Calculated properties

crystal, system, theory, remark, result
clean ruthenium (0001) surface, "reaction MoO2Cl2 → MoO2Cl* + Cl*, lateral cell area 1.01 nm², under 10 Pa of gas", transition-state theory on rev-vdW-DF2//r2SCAN+rVV10, this method missed its lab check on sticking probabilities; an upper limit; no saddle was found; the adsorbed molecule has a nearly broken bond, "common logarithm of the net per-site reaction rate in s⁻¹ at 150 °C, competition from other reactions ignored 4.3; common logarithm of the net per-site reaction rate in s⁻¹ at 250 °C, competition from other reactions ignored 4.2; common logarithm of the net per-site reaction rate in s⁻¹ at 350 °C, competition from other reactions ignored 4.2; common logarithm of the net per-site reaction rate in s⁻¹ at 450 °C, competition from other reactions ignored 4.1"
clean tungsten (110) surface, "reaction Mo(MeCp)(CO)2(NO) → O* + C8H7MoNO2* (Mo(MeCp)(CO)2(NO) = dicarbonyl(methylcyclopentadienyl)(nitrosyl)molybdenum) at a full inhibitor layer of butanethiol (bound by BuSH → C4H9* + S* + ½ H2; 2.7 per nm²), less one molecule per cell,, lateral cell area 1.48 nm², under 10 Pa of gas", transition-state theory on optB88-vdW//r2SCAN+rVV10, not checked against measurements; an upper limit; other bonds change too; with estimated vibrations, "common logarithm of the net per-site reaction rate in s⁻¹ at 150 °C, competition from other reactions ignored 4.2; common logarithm of the net per-site reaction rate in s⁻¹ at 250 °C, competition from other reactions ignored 4.2; common logarithm of the net per-site reaction rate in s⁻¹ at 350 °C, competition from other reactions ignored 4.1"
"amorphous SiO2 after drying, with exposed, strained Si and a free OH coverage of 1.4 per nm²", "reaction B2H6 → B2H5* + H* (in which further bonds part too, opening one of the surface's Si-O bonds), lateral cell area 1.45 nm², under 10 Pa of gas", transition-state theory on r2SCAN+rVV10, "this method missed its lab check on sticking probabilities; one patch of a glass that a learned potential made; other bonds change too; the product can fall back, so it assumes a further step that takes 1 s; the slab has a lower form", "common logarithm of the net per-site reaction rate in s⁻¹ at 150 °C, competition from other reactions ignored -1.6; common logarithm of the net per-site reaction rate in s⁻¹ at 250 °C, competition from other reactions ignored -1.1; common logarithm of the net per-site reaction rate in s⁻¹ at 350 °C, competition from other reactions ignored -0.8; common logarithm of the net per-site reaction rate in s⁻¹ at 450 °C, competition from other reactions ignored -1.9"
non-crystalline Si3N4 with 4.3 surface NH2 and 4.3 surface NH per square nanometer, "reaction N-H* + Hf(OtBu)4 → N-Hf(OtBu)3* + tBuOH (Hf(OtBu)4 = tetrakis(tert-butoxo)hafnium) at a full inhibitor layer of acetic acid (bound by AcOH + NH2* → C2H3O2* + NH3; 4.3 per nm²), lateral cell area 1.16 nm², under 10 Pa of gas", transition-state theory on optB88-vdW//r2SCAN+rVV10, "not checked against measurements; crowded by its periodic images; from a constrained structure, not a true saddle; its edge-sharing tetrahedra may be unusually reactive; one patch of a glass that a learned potential made; the slab has a lower form; with estimated vibrations", "common logarithm of the net per-site reaction rate in s⁻¹ at 150 °C, competition from other reactions ignored -21.9; common logarithm of the net per-site reaction rate in s⁻¹ at 250 °C, competition from other reactions ignored -19.1; common logarithm of the net per-site reaction rate in s⁻¹ at 350 °C, competition from other reactions ignored -17.1"
a-HfO2 slab with 6.7 surface OH per nm², "reaction O-H* + Ru(tmm)(CO)3 → O-Ru(CO)3(tmm·H)* (Ru(tmm)(CO)3 = tricarbonyl(trimethylenemethane)ruthenium) at a full inhibitor layer of butylphosphonic acid (bound by BuPO3H2 + OH* → PC4H10O3* + H2O; 3.3 per nm²), less one molecule per cell,, lateral cell area 1.19 nm², under 10 Pa of gas", transition-state theory on ωB97M-V//r2SCAN+rVV10, "not checked against measurements; a product has no bond to the surface, and might desorb; from a constrained structure, not a true saddle; one patch of a glass that a learned potential made; the product can fall back, so it assumes a further step that takes 1 s; the true top may be higher; with estimated vibrations", "common logarithm of the net per-site reaction rate in s⁻¹ at 150 °C, competition from other reactions ignored -8.8; common logarithm of the net per-site reaction rate in s⁻¹ at 250 °C, competition from other reactions ignored -9.8; common logarithm of the net per-site reaction rate in s⁻¹ at 350 °C, competition from other reactions ignored -10.6"
a-Al2O3 slab with 7.2 surface OH per nm², "reaction O-H* + MoCl5 → O-MoCl4* + HCl at a full inhibitor layer of HCOOH (bound by HCOOH + OH* → CHO2* + H2O; 4.5 per nm²), less one molecule per cell,, lateral cell area 1.11 nm², under 10 Pa of gas", transition-state theory on rev-vdW-DF2//r2SCAN+rVV10, not checked against measurements; one patch of a glass that a learned potential made; the slab has a lower form; with estimated vibrations, "common logarithm of the net per-site reaction rate in s⁻¹ at 250 °C, competition from other reactions ignored -7.2; common logarithm of the net per-site reaction rate in s⁻¹ at 400 °C, competition from other reactions ignored -5.7; common logarithm of the net per-site reaction rate in s⁻¹ at 550 °C, competition from other reactions ignored -4.7"